Crystal  Space group  System  Functional  Result
(111) vacancy-ordered double perovskite rubidium hexabromostannate surface  -  film thickness 12.3 Å  rSCAN  calculated minimum vertical band gap 1.860 eV
AlB5N6  Cm  -  rev-vdW-DF2  unit-cell edge length a 4.514 Å; b lattice parameter 7.809 Å; cell length c 6.105 Å; ρ_calc 2.637 g/cm3; mean nearest-neighbor separation 1.489 Å; conventional unit-cell parameter β 105.0 deg